DFT results

| crystal | space group | theory | volume [Å³/atom] |
|---|---|---|---|
| ZnIn2SnO6 | #73 | r2SCAN+rVV10 | 12.3 |
| Mo5Si2 | #15 | r2SCAN | 14.5 |
| La2NbO5 | C2/m | r2SCAN | 15.6 |
| ScMnSi | #189 | r2SCAN | 16.5 |
| Al2N | #143 | r2SCAN | 12.6 |
| TiBN2 | Pmc21 | r2SCAN | 8.7 |
| Pd2CoIn | I4/mmm | PBEsol | 14.9 |
| Cu2FeAlO5 | #2 | r2SCAN+U | 10.1 |
| Nb11O14(AsO4)9 | #81 | r2SCAN | 12.7 |
| Ag3PtSbTe4 | P63/mmc | r2SCAN+rVV10 | 26.1 |
| Bi2ZrO5 | #3 | r2SCAN+rVV10 | 15.2 |
| Cu4MgO3 | #25 | r2SCAN | 10.7 |
| Sc3ZrCo3Pd4Sn4 | #160 | PBEsol | 17.0 |
| Cu2Zn2MnSnO6 | Pm | r2SCAN+U | 12.6 |
| V8WGe | Amm2 | r2SCAN | 13.7 |
| Na2Li4Co2O5 | #31 | r2SCAN+U | 11.3 |